crystal; space group; case; functional; remark; result
Sr2ZnO2I2; I4/mmm, No. 139; -; r²SCAN+D3(BJ); -; average electron effective mass 0.38 m_0
Ca2MnGaO5; Cm, No. 8; -; DFT (r2SCAN); -; "DOS within ~0.4 eV of EF 0.068 states/eV per atom; spin polarization around the Fermi energy 100 %; largest on-site spin moment 3.467 μB"
La2NiGa6(110); Fm-3m, No. 225; 12.5 Å thin film; hybrid DFT (HSE06); -; computed E_gap 0.00 eV
Zr2Pd2Ag2InAl; P-4m2, No. 115; neutral Al-on-Zr antisite defect (Al_Zr) (14-fold site), 32-atom cell, μi = μi(pure element); DFT (r2SCAN); -; ΔEf 1.27 eV
Sc5Al3Ir4Co2Ni2; Pm; -; DFT (r2SCAN); -; "DOS within ~0.4 eV of EF 0.322 states/eV per atom; spin polarization around the Fermi energy 39.63 %; largest on-site spin moment 1.298 μB; mixing enthalpy with respect to R-3m Sc4Ir2CoNi and R-3m Al4Ir2CoNi -29.62 meV per atom"
SnSb4Te7; P-3m1, No. 164; Ge-on-Sb substitution (Ge_Sb) (site 1 of 2), substitution level 1/12; optB86b-vdW; -; computed ε(lowest unoccupied) − ε(highest occupied) 0.000 eV
Sr2FeTaO6; P21/c; (010) surface, 11.2 Å film; PBEsol+DMFT; not the ground state; "largest long-lived d-shell local moment in the paramagnetic state 4.697 μB; largest equal-time local magnetic moment of any d shell 4.726 μB"
ThHg3; P6_3/mmc, No. 194; Au-on-Hg substitution (Au_Hg), substitution level 1/18; v2-sregTM; -; DOS within ~0.4 eV of EF 0.620 states/eV per atom
Ba2SrAg(010); Pnma, No. 62; 16.6 Å thin film; MS-PBEl; doubtful: it includes the strain energy of another functional's geometry; surface energy γ 0.34 J/m²
Cd2Zn2SSe3; Amm2, No. 38; neutral Zn monovacancy (V_Zn) (next to 4 Se), 32-atom cell, μi = μi(pure element); BEEF-vdW; doubtful: it includes the strain energy of another functional's geometry; ΔEf 2.95 eV
WMoSi2; P4mm, No. 99; neutral Mo monovacancy (V_Mo), 32-atom cell, μi = μi(pure element); hybrid DFT (HSE06); doubtful: it includes the strain energy of another functional's geometry; ΔEf 4.04 eV
AlGeTe3; P-31m, No. 162; atomically thin sheet, number of layers: 1; HISS; -; "computed minimum vertical band gap 2.380 eV; mh* (harmonic average over directions) 0.234 m_0"
Zr3O; P6_322, No. 182; Re-on-Zr substitution (Re_Zr), substitution level 1/18; PET-OMat-S (machine-learned potential); -; energy of substitution 2.41 eV
CoCuO3(11-20); R-3, No. 148; 4.8 Å thin film; DFT-PBEsol; doubtful; "⟨dNN⟩ 1.804 Å; distance between the top and bottom atomic planes of the slab 4.015 Å; shortest interatomic contact 1.684 Å"
NaNi2In2; P-1, No. 2; -; hybrid DFT (HSE06); -; "DOS within ~0.4 eV of EF 0.391 states/eV per atom; polycrystalline shear modulus in the Voigt-Reuss-Hill approximation 19.19 GPa; Young's modulus (Voigt–Reuss–Hill average) 51.55 GPa; Poisson's ratio (Hill) 0.343; isotropic aggregate VP 3.609 km s⁻¹; transverse acoustic velocity vT in polycrystalline form 1.763 km s⁻¹"
CaLa2Te3; P-3m1; -; hybrid DFT (HSE06); doubtful: it includes the strain energy of another functional's geometry; formation energy -1.81 eV/atom
NiSe; R-3m; Sb substituting for Ni, 1 in 14; MGGAC; -; DOS within ~0.4 eV of EF 0.738 states/eV per atom
Sc5Si6; P2/m; Ti substituting for Sc (site 2 of 3), 1 in 20; DFT (LDA); doubtful: it includes the strain energy of another functional's geometry; energy of substitution 0.37 eV
CaMgBi(100); I4/mmm, No. 139; 4.5 Å thin film; DFT (r2SCAN); -; surface energy γ 0.69 J/m²
Ca2Ru3O8; C2/m, No. 12; neutral interstitial Cu atom (Cu_i), 26-atom cell, μi = μi(pure element); DFT-PBEsol; -; ΔEf 1.45 eV
Ba2Pt3CuGe4; C222, No. 21; Ni-on-Pt substitution (Ni_Pt) (4-fold site), substitution level 1/9; optB88-vdW; doubtful: it includes the strain energy of another functional's geometry; energy of substitution 0.88 eV
YNb2Pd9; I4/mmm, No. 139; Co-on-Pd substitution (Co_Pd) (site 1 of 4), substitution level 1/18; DFT-PBEsol; -; "DOS within ~0.4 eV of EF 0.582 states/eV per atom; spin polarization around the Fermi energy -22.28 %; net spin magnetization integrated over the cell 1.345 μB; largest on-site spin moment 1.390 μB"
Mo2S3Te; P2/m, No. 10; atomically thin sheet, number of layers: 2; N12-SX; -; ionization potential (IP) 4.63 eV
YTi2Co2; I4/mmm, No. 139; Fe-on-Co substitution (Fe_Co), substitution level 1/10; DFT-PBEsol; -; energy of substitution 0.40 eV